DFT results

When Ag2CuTaS4 [P-42m] (temperature: 300) is calculated with Boltzmann equation in PET-MAD, on a structure that the potential relaxed and DFT didn't, the share of the lattice thermal conductivity that is tunnelling between modes at 300 K by the Boltzmann equation in a learned potential is 8.41 %, the share of the heat-carrying phonons' scattering that is by four-phonon collisions at 300 K by the Boltzmann equation in a learned potential is 33.2 %, the free path beyond which half of the heat is carried at 300 K by the Boltzmann equation in a learned potential is 34.9 nm, the lattice thermal conductivity along a at 300 K by the Boltzmann equation in a learned potential is 1.33 W/(m K), the lattice thermal conductivity along b at 300 K by the Boltzmann equation in a learned potential is 1.33 W/(m K) and the lattice thermal conductivity along c at 300 K by the Boltzmann equation in a learned potential is 1.59 W/(m K). We ran hybrid DFT (HSE06) on MgSc2O4 [Fd-3m] and found that its net magnetic moment is 0.00 μB/atom.